DFT results

Crystal; Space group; System; Functional; Result
hexagonal MoSc2N2O2; P-6m2, no. 187; in the Y2MoN2O2 lattice; DFT (PBEsol); "average nearest-neighbor distance ⟨d_NN⟩ 2.167 Å; mean distance d_avg of the 6 nearest atoms from the Sc site 2.337 Å"
monoclinic ZrHfO4; Pc, no. 7; -1.5% biaxial strain parallel to (001), zero out-of-plane strain; DFT (PBEsol); "average nearest-neighbor distance ⟨d_NN⟩ 2.047 Å; shortest O nearest-neighbour distance 2.012 Å; maximum first-shell O–neighbour separation r_max 2.221 Å"
Ga4Se3S; P3m1; -; r2SCAN+D3(BJ); "average nearest-neighbor distance ⟨d_NN⟩ 2.419 Å; unit-cell edge length a 3.710 Å; length of lattice vector c 15.93 Å; mean distance d_avg of the 4 nearest atoms from the Ga site 2.426 Å"
trigonal PbGeSe3; P3m1, no. 156; +3% biaxial strain parallel to (0001), zero out-of-plane strain; rVV10; "average nearest-neighbor distance ⟨d_NN⟩ 2.843 Å; shortest Se nearest-neighbour distance 2.756 Å; maximum first-shell Se–neighbour separation r_max 2.911 Å"